Computed values

formula & symmetry & system & method & remark & result \\
\hline
a-InGaZnO (In:Ga:Zn = 1:3:6) & - & O atom (neighbours Ga at 1.85 Å (which has 4 O), Zn at 2.01 Å (4 O), Zn at 2.04 Å (3 O), Zn at 2.29 Å (4 O); 3.11 Å from the defect) at an O vacancy (charge 0; the missing O was bonded to 1 In and 2 Zn; nearest metals Zn at 1.6 Å, Zn at 1.7 Å, In at 1.9 Å, Zn at 3.0 Å and Zn at 3.0 Å) & HSE06 ΔSCF on r²SCAN geometries & not checked against measurements; a learned potential made the glass & XPS chemical shift ΔEb of the O 1s level relative to its mean in the defect-free film -0.22 eV \\
polar orthorhombic (Pca21) Hf₀.₅Zr₀.₅O₂ with Ce on 6.25% of the cation sites & - & one Hf₁₅Zr₁₅Ce₂O₆₄ quasi-random supercell as a single-domain (001) film, equibiaxial strain of +3%, Voigt axes set with 1 on the long axis and 3 on the polarization vector counted from the fluorite structure & DFT-LDA & not checked against measurements & 33 component of the piezoelectric stress tensor e -2.56 C/m²; 31 component of the piezoelectric stress tensor e -2.99 C/m²; 32 component of the piezoelectric stress tensor e -2.07 C/m²; 15 component of the piezoelectric stress tensor e -0.57 C/m²; 24 component of the piezoelectric stress tensor e 0.47 C/m² \\
hydrogenated amorphous silicon carbonitride (a-SiCN:H, 39 at.% H, Si₃₆N₂₂C₂₈H₅₄ cell) & - & reaction Si-C + CH3OH → Si-OCH3 + H-C of one molecule with one Si-C bond, TS at a single typical site (before reaction: bond length 1.9 Å, Si under attack with 1 N and 3 C neighbors, departing C with 1 H and 3 Si at 104°, 110° and 121° to the bond) & r²SCAN+rVV10 & the glass is a bond-switching model & net Bader charge of the silicon atom under attack 2.87 e; partial charge (Bader) on the leaving C -1.78 e; Bader charge of the molecule-derived O -1.31 e; q_Bader(transferred H) 0.27 e \\
LaNi₅P₃ (lanthanum nickel phosphide) & Cmcm, orthorhombic & r2SCAN-relaxed structure, a < c < b & r²SCAN + spin-orbit coupling & - & ballistic conductance per unit area across the (001) plane 0.339 ×10¹⁵ S/m²; ballistic conductance per unit area across the (100) plane 0.459 ×10¹⁵ S/m²; ballistic conductance per unit area across the (010) plane 0.359 ×10¹⁵ S/m²; ballistic conductance per unit area across the (110) plane 0.455 ×10¹⁵ S/m²; ballistic conductance per unit area across the (101) plane 0.457 ×10¹⁵ S/m²; ballistic conductance per unit area across the (011) plane 0.371 ×10¹⁵ S/m² \\
zirconium mononitride & Fm3̄m, cubic & N-site Mn (Mn_N), chemical potentials bounded by the elemental phases or spontaneous vacancy formation, competing compounds not considered & DFT (r2SCAN) & not checked against measurements & E_sol(Mn), Zr-rich, μ_Mn = E_bulk(Mn) 4.13 eV; E_sol(Mn), N-rich, μ_Mn = E_bulk(Mn) 6.35 eV \\
bare (110) face of RuAl & - & Ru atom (bonded to 4 O, and to 2 Al and 2 Ru of the surface) of intact adsorbed RuO4, surface coverage 1.00 nm⁻² & RPBE ΔSCF on r²SCAN+rVV10 geometries & its lab check passed, but had no case like this; partly dissociated, with a bond stretched by over 18%; its calibration, in a metal, may not carry over; at best metastable, as a reacted form is lower; less sure for a transition metal in a compound & binding energy Eb of the ruthenium 3d5/2 level with respect to the Fermi energy after calibration to one experimental line 279.56 eV \\
rearranged configuration of a-SiO₂ with surface OH after HF adsorption at 4.1 molecules/nm² & - & reaction HF(g) → HF(surface, split or whole), surface unit cell of 1.45 nm² & RPBE//r²SCAN+rVV10 & not checked against measurements; a rebuilt layer, which a real surface needn't reach; one patch of a glass that a learned potential made & mean energy change of the reaction on going from zero to this coverage -0.70 eV; ΔEr averaged over the coverage interval starting at 2.8 nm⁻² and ending at this coverage -0.95 eV \\
pristine am-InGaZnO₄ surface & - & C atom (in C4H10Al; bonded to 3 H and C; C-C 1.53 Å) of reacted AlEt3 (split into C4H10Al (on O) and C2H5 (on Ga)), surface coverage 0.86 nm⁻² & PBEsol ΔSCF on r²SCAN+rVV10 geometries & not checked against measurements; one small patch, and a learned potential made the glass; other products may be lower & C 1s binding energy shift relative to C bonded to 3 H and C in gas-phase AlEt3 -0.78 eV \\
the reaction NHN* → NH* + N* on Mo(110) & - & - & RPBE//rev-vdW-DF2 & - & intrinsic activation energy of the surface step, from the adsorbed reactant 0.33 eV \\
H₂O on an a-Al₂O₃ surface with an OH density of 7.2 nm⁻² & - & molecularly adsorbed at 0.90 per nm² & r²SCAN+rVV10 & one small patch, and a learned potential made the glass; the surface is metastable, as it has a lower form & d_min(O_ads-Al_surf) 2.18 Å; shortest hydrogen-to-acceptor distance, O-H···O, with the H from the adsorbate 1.67 Å; largest O-H bond length change upon adsorption 0.037 Å \\
gas-phase reaction Se(OMe)2 → Se(OMe) + OMe & - & - & a collision-limit estimate on ωB97M-V//PBE0-D3(BJ) & not checked against measurements & log10 of an upper bound on the high-pressure rate constant in s⁻¹ at 200 °C -6.9; log10 of an upper bound on the high-pressure rate constant in s⁻¹ at 300 °C -2.4; log10 of an upper bound on the high-pressure rate constant in s⁻¹ at 400 °C 0.7 \\
W(110) with its terrace covered by 0.9 Cl per nm² & - & etch step *WCl + *Cl → WCl2(g) (the W is an adatom, and takes Cl from the terrace), surface unit cell of 1.13 nm² & RPBE//r²SCAN+rVV10 & not checked against measurements & ΔE to the adsorbed final state, prior to desorption 0.06 eV \\
reaction Ti(CH3)Cl3(g) + 5/2 [AlI3]2(g) + 13/2 H2(g) → Al3Ti(s) + AlCl3(g) + Al(CH3)I2(g) + 13 HI(g) & - & - & CCSD(T) with measured sublimation enthalpies and rev-vdW-DF2's formation energy of the solid & - & enthalpy change of the reaction at 298 K 13.24 eV \\
the gas-phase dissociative ionization e⁻ + HfCl4(AsH3) → HfCl3(AsH3) + Cl⁺ + 2 e⁻ & - & - & B2GP-PLYP-D3(BJ)//ωB97X-D3(BJ) & not checked against measurements & thermodynamic threshold (T = 0 K) 18.07 eV \\
amorphous InZnO_x (In/Zn = 1/3) & - & Zn atom (bonded to 4 O; 2.79 Å from the defect) at interstitial H (charge -1; as H on metal; nearest metals Zn at 1.6 Å, Zn at 1.7 Å, Zn at 2.6 Å, Zn at 2.6 Å and Zn at 2.8 Å) & DFT (r2SCAN) & not checked against measurements; a learned potential made the glass; usually not the lowest form at this charge; includes a lasting rearrangement of the glass; without the cell's charged background, about 0.2 eV higher per unit of positive charge; with the core hole its sign may differ & ΔEB(Zn 1s, initial state) with respect to the pristine-film Zn average -0.01 eV; change in the atom's initial-state Zn 1s binding energy on introducing the defect -0.54 eV \\
gas-phase ion-pair formation e⁻ + GaMe2(NMe3) → GaMe(NMe3)⁺ + CH3⁻ + e⁻ & - & - & ωB97M-V//ωB97X-D3(BJ) & not checked against measurements & thermodynamic threshold (T = 0 K) 7.99 eV \\